Simulation summary

Task: estimate the r2SCAN on r2SCAN+rVV10 geometries result for a wurtzite ZnO (0001) slab model (space group P63mc, 6 cation layers, no substrate) (adsorption of OH⁻ at the positive polar face and H⁺ at the opposite face, each at an areal density of 2 per 36 Å², 2×2 cell) (remark: not checked against measurements).
Answer: specific surface energy (mean of both faces, relative to the crystal and free H2O at 0 K) 0.49 J/m² and relative energy (bulk P63mc wurtzite plus free H2O at 0 K set to zero) 92.2 meV per cation

Q: What does PBEsol on r2SCAN+rVV10 geometries give for an antipolar Pbca Hf0.5Zr0.5O2 (211) slab in vacuum (5 cation layers) ((hkl) relative to a 10.0 Å × 5.2 Å × 5.1 Å cell, planes alternately Hf and Zr, in-plane lattice parameters relaxed, areas from the bulk cut, adsorbate-free) (remark: not checked against measurements)?
A: The specific surface energy (mean of both faces) is 1.19 J/m², the total energy relative to the bulk m-phase (P21/c) is 375.9 meV per cation, the parent-crystal ΔE vs. bulk monoclinic (P21/c) is 40.9 meV per cation and the absolute value of the vacuum-level discontinuity across the film is 0.05 eV.

Task: estimate the r2SCAN on r2SCAN+rVV10 geometries result for a free-standing (10-11) film of 6 cation layers cut from hexagonal (P-3m1) La2O3 (2×1 slab supercell, top and bottom each binding 5 H2O per 55 Å² cell, (hkl) in the 3.9 × 3.9 × 6.1 Å setting) (remark: the same calculation in r2SCAN+rVV10 missed its lab check).
Answer: specific surface energy (mean of both faces, relative to the crystal and free H2O at 0 K) -0.93 J/m² and binding energy per adsorbed H2O relative to the pristine film (negative for favorable binding) -1.518 eV

Q: What does LDA on rescaled PBEsol geometries give for a (5 5 3)-oriented surface of NTi [Fm-3m] (unreconstructed, vicinal to Ti-terminated (111), second-lowest-energy step-edge termination (PBEsol, midway chemical potentials), least-coordinated atom Ti with 2 neighbours, deficit of 0.33 N atoms per period relative to bulk and terraces) (remark: not checked against measurements)?
A: The specific surface energy (chemical potentials midway between the pure elements' limits) is 4.60 J/m².

Q: What does DFT-PBEsol give for a (2-1-10)-oriented surface of Co [P63/mmc] (non-reconstructed, misoriented from (10-10), terraces capped by a narrowly spaced plane pair, energetically preferred edge termination at the PBEsol level, its lowest-coordination site being Co with 7 nearest neighbors) (remark: not checked against measurements)?
A: The specific surface energy is 2.94 J/m².
As measured, Co (Fm-3m) has a mean surface energy of 1.95 J/m² (solid-vapour, near melting point).

Task: estimate the one-shot HSE06 on r2SCAN+rVV10 orbitals and geometries result for a free-standing (201) film of 8 cation layers cut from antipolar orthorhombic (Pbca) HfO2 (indexed on a 10.0 × 5.2 × 5.0 Å cell, with 6 H2O taken up on each face per 74 Å² cell) (remark: the same calculation in r2SCAN+rVV10 missed its lab check).
Answer: specific surface energy (mean of both faces, relative to the crystal and free H2O at 0 K) -0.05 J/m² and binding energy per adsorbed H2O relative to the pristine film (negative for favorable binding) -1.265 eV

Q: What does r2SCAN on r2SCAN+rVV10 geometries give for free-standing SnO2 in the rutile structure (P42/mnm, (100) slab, thickness = 6 cation layers) (double-sided adsorption, 3 HF per side per (2×1) cell of 30 Å²) (remark: not checked against measurements)?
A: The specific surface energy (mean of both faces, relative to the crystal and free HF at 0 K) is -0.81 J/m², the energy with respect to bulk rutile (P42/mnm) and gas-phase HF at 0 K is -257.0 meV per cation and the binding energy per adsorbed HF relative to the pristine film (negative for favorable binding) is -1.432 eV.

Task: estimate the r2SCAN+rVV10 on rescaled PBEsol geometries result for the crystal surface cut parallel to the (13 11 -1) plane of Ir [Fm-3m] (vicinal to (110), no surface reconstruction) (remark: not checked against measurements).
Answer: specific surface energy 3.56 J/m²